LAK on r2SCAN geometries predicts that heavily carbon-doped InAlP2 (P-4m2) with 12.5% indium-site substitution (1.4×10²¹ cm⁻³) (ordered alloy, periodic neutral dopants, undoped r2SCAN lattice, site symmetry m, no SOC) (remark: not checked against measurements; another form is close in energy, and other methods may prefer it) has a calculated mean energy of the lowest minority-spin impurity band in the gap (above the valence band edge) of 1.58 eV, a calculated bottom of the lowest minority-spin impurity band in the gap (above the valence band edge) of 1.31 eV, a calculated top of the lowest minority-spin impurity band in the gap (above the valence band edge) of 1.68 eV, a filling of the lowest minority-spin impurity band in the gap of 0.0 %, a share on C of the lowest minority-spin impurity band in the gap of 36 % and a share on C's neighbors of the lowest minority-spin impurity band in the gap of 22 %.
TASK on r2SCAN geometries gives zinc-blende SiC (3C, F-43m) with 3.12% Cd substitution on the Si sublattice (1.5×10²¹ dopants/cm³) (without spin-orbit coupling, periodic arrangement of neutral dopant atoms, undoped bulk r2SCAN cell dimensions) (remark: not checked against measurements; the valence band edge is ill-defined) a calculated mean energy of the lowest minority-spin impurity band in the gap (above the valence band edge) of 0.34 eV, a calculated bottom of the lowest minority-spin impurity band in the gap (above the valence band edge) of 0.15 eV, a calculated top of the lowest minority-spin impurity band in the gap (above the valence band edge) of 0.83 eV, a filling of the lowest minority-spin impurity band in the gap of 92 %, a share on Cd of the lowest minority-spin impurity band in the gap of 21 % and a share on Cd's neighbors of the lowest minority-spin impurity band in the gap of 42 %.
HSE06 on r2SCAN+rVV10 geometries predicts that HfS2, P-3m1 phase, with 5.56% of S replaced by As (1.7 × 10^21 cm^-3) (neutral dopants periodically arranged in the layered bulk, cell fixed to the undoped r2SCAN+rVV10 one, spin-orbit interaction omitted) (remark: not checked against measurements; the valence band edge is ill-defined) has a calculated mean energy of the lowest minority-spin impurity band in the gap (above the valence band edge) of 0.12 eV, a calculated bottom of the lowest minority-spin impurity band in the gap (above the valence band edge) of -0.15 eV, a calculated top of the lowest minority-spin impurity band in the gap (above the valence band edge) of 0.32 eV, a filling of the lowest minority-spin impurity band in the gap of 100 %, a share on As of the lowest minority-spin impurity band in the gap of 31 % and a share on As's neighbors of the lowest minority-spin impurity band in the gap of 19 %.